First-principles data

compound; symmetry; functional; remark; Curie Weiss temperature [K]
MnAgO2; Cmcm, No. 63; r²SCAN; -; -204
Ag2EuSiS4; I222, No. 23; r2SCAN+U; -; -3.1
VTi2Ge; P4/mmm, No. 123; r²SCAN; With all its spins parallel, the crystal lies 15 meV per spin above this order in r2SCAN, which is far less than in the model. So its spins don't follow the model, and none of these values can be relied on; -109
MnGeO; Imm2, No. 44; r²SCAN; -; 76
Ni2Ca3O6; I4/mmm, No. 139; r²SCAN; -; 165
ScVRu; Cmcm; r²SCAN; -; 76
IrMn3; P6_3/mmc, No. 194; r²SCAN; -; -2230
Al2Y4S; C2/m, No. 12; r²SCAN; -; 59
YFe2Al2B; P4/mmm; r²SCAN; -; -104
ScZrTiIn; P4/nmm; r²SCAN; -; -182
Mn4ScSi2; P4_2/mnm, No. 136; r²SCAN; With all its spins parallel, the crystal lies 194 meV per spin above this order in r2SCAN, which is far more than in the model. So its spins don't follow the model, and none of these values can be relied on; -1510
Al6Ti7; R-3m, No. 166; r²SCAN; -; -28